Computed values

Within GGA-PBE, LiBeH3 [Pnma] is found to have a calculated density of 1.01 g/cm^3, an energy relative to competing phases of 107 meV/atom and a cohesion energy of 2.55 eV per atom.
Within r2SCANh, vacancy-ordered double perovskite Rb2TeCl6 [Fm-3m] is found to have an enthalpy of formation of -1.47 eV per atom. In the lab, it shows a formation enthalpy of -1237 kJ/mol (single crystal, 298 K).
Mn2NiBe [P4mm] was studied in r2SCAN+rVV10, where its enthalpy of formation equals -0.18 eV per atom.
TiVF6 [Fm-3m] was studied in GGA-PBE, where its enthalpy of formation equals -3.15 eV per atom.
Within HSEsol, Cu2HgSiS4 [I-42m] is found to have a calculated energy gap of 1.69 eV.
Within r²SCAN, Ba6V2W2O17 [R3m] is found to have a net magnetic moment μ of 0.00 μB per atom.
Tl2PbHgSe4 [I222] was studied in HSE, where its calculated lowest direct bandgap equals 0.31 eV.
Within r2SCAN+rVV10, NdTcB2O8 [P-1] is found to have a dS/dΩ of the strongest Raman line with ω > 50 cm⁻¹ of 77.5 10⁻⁹ per cm and steradian, a combined scattering efficiency of all Raman peaks above 50 cm⁻¹ (longitudinal optical phonons omitted) of 640.7 10⁻⁹ per cm and steradian, an area of the most intense Raman band as a percentage of the total spectral area of 12 % and a highest zone-centre vibrational wavenumber excluding the longitudinal-optical (LO) shift of 1461 1/cm.
Within r²SCAN, PtHf2MoO6 [Cmmm] is found to have a calculated energy gap of 0.00 eV.
KAs4O6Br [P6/mmm] was studied in HSE, where its calculated lowest direct bandgap equals 4.59 eV.
Within r²SCAN, TiVB4 [Immm] is found to have a net magnetic moment μ of 0.00 μB per atom.
La2TeI2 [R-3m] was studied in r2SCAN+rVV10, where its calculated density equals 5.67 g/cm^3, its energy relative to competing phases equals -5 meV/atom, its cohesion energy equals 4.51 eV per atom and its DOS at EF equals 0.50 per eV per atom.
Hg3Au2S4 [I222] was studied in r2SCAN+rVV10, where its calculated density equals 8.45 g/cm^3 and its cohesion energy equals 2.61 eV per atom.
Within r²SCAN, CsF2 [I4/mmm] is found to have a calculated energy gap of 2.50 eV.
Within GGA-PBE, NaSbO2 [P21/c] is found to have a net magnetic moment μ of 0.00 μB per atom.
FeCo5Ge4 [Cm] was studied in GGA-PBE, where its calculated density equals 8.12 g/cm^3, its energy relative to competing phases equals 37 meV/atom, its cohesion energy equals 4.65 eV per atom and its DOS at EF equals 0.75 per eV per atom.
Within HSEsol, Li2BaMg2Te4 [C2/m] is found to have a volume per atom of 31.3 Å³ per atom.
Co6Zn [R-3] (transition: Curie) was studied in LDA force theorem, where its Curie–Weiss temperature from the magnetic force theorem equals 1132 K, its energy width of the spin-wave dispersion within the force-theorem approach equals 561 meV and its spin-wave stiffness constant (magnetic force theorem) equals 502 meV Å².
Within r2SCAN+U, Ca2Fe3O7 [P-1] is found to have a calculated density of 4.64 g/cm^3 and an energy relative to competing phases of 51 meV/atom.
K2Mn2MoN4 [P42/nnm] was studied in r²SCAN, where its calculated energy gap equals 0.98 eV.
Within r²SCAN, Sr2Nb2O7 [Cmc21] is found to have a calculated density of 5.15 g/cm^3, an energy relative to competing phases of -9 meV/atom and a cohesion energy of 6.50 eV per atom. Experimentally, it has a density of 5.1 g/cm³ (X-ray density).
BaRu2Sb2 [I4/mmm] was studied in r2SCAN+rVV10, where its calculated energy gap equals 0.00 eV.
Within r²SCAN, Sr5Ca2Al7 [R-3m] is found to have a calculated density of 2.89 g/cm^3, an energy relative to competing phases of 45 meV/atom, a cohesion energy of 2.96 eV per atom and a DOS at EF of 0.65 per eV per atom.
Within r2SCAN+rVV10, ScHfN2Cl [P3m1] is found to have a net magnetic moment μ of 0.00 μB per atom.